DFT results

interstitial N2 in a-InGaZnO with In:Ga:Zn = 2:1:2, Fermi level at the conduction band minimum, against N2 gas by HSE06 (relaxed in HSE06) (remark: a learned potential made the glass; not checked against measurements; without dispersion) -> σ(E_f) across void-adjacent sites for q = 0 0.45 eV
interstitial O2 in a-InGaZnO with In:Ga:Zn = 2:1:3, Fermi level at the conduction band minimum, against O2 gas by DD-PBE0 (remark: a learned potential made the glass; not checked against measurements, and a related check on crystals missed; without dispersion) -> σ(E_f) across void-adjacent sites for q = -1 0.35 eV